First-principles data

La$_2$ScAlO$_6$ (I4/m, tetragonal)
functional: SevenNet-0 (machine-learned potential)
formation energy per atom: -3.43 eV per atom

GeSiC2 (R3m), (11-20) surface, 9.5 Å film
functional: AM05
vacuum work function: 4.59 eV

HfZrTiN$_3$(010) slab (Imm2, orthorhombic), 4.4-Å-thick slab
functional: revPBE
remark: doubtful: it includes the strain energy of another functional's geometry
surface energy per unit area: 1.25 J m-2

Au$_2$InGa$_2$ (P6$_3$/mmc, hexagonal), neutral Au-on-Ga antisite (AuGa), 30-site supercell, all Δμ = 0 relative to the elemental phases
functional: r2SCAN
E$_f$: 0.60 eV

MgZnCl4 (C2/m), sheet, 1 layer
functional: PBE+D3(BJ)
cleaving energy: 0.20 J m-2

HfTiNbN$_3$ (Imm2, orthorhombic)
functional: PET-OMat-S (machine-learned potential)
formation energy per atom: -1.52 eV per atom

Ta$_5$NbC$_3$ (Cm, monoclinic)
functional: MACE-MPA-0 (machine-learned potential)
bulk elastic modulus: 286 GPa

rhombohedral tungsten disulfide, 2D slab, 1-layer slab
functional: HSE03
CBM depth below vacuum: 3.72 eV

alpha-Sn (Fd-3m), (001) surface, 11.6 Å film, hydrogen-capped
functional: AM05
ionization energy: 4.67 eV

copper chromium diselenide (CuCrSe$_2$) (R3m, rhombohedral), (11$\bar{2}$0) surface, 3.7-Å-thick slab
functional: vdW-DF2
net magnetic moment μ: 0.75 μ_B/atom

B20 RuGe(001) slab (P2$_1$3, cubic), 7.3-Å-thick slab
functional: PET-OMAD-S (machine-learned potential)
surface energy per unit area: 1.89 J m-2

HgZn$_2$S$_2$Se (P3m1, trigonal), substitutional Al on the Hg site (AlHg) (next to 1 S and 3 Se), dopant: Al, 25%
functional: PBE
unit cell dimension a: 3.994 Å
lattice constant c: 20.15 Å
mean dopant-site bond length (CN = 4): 2.440 Å
per-atom volume change ΔV/V$_0$: -0.836 %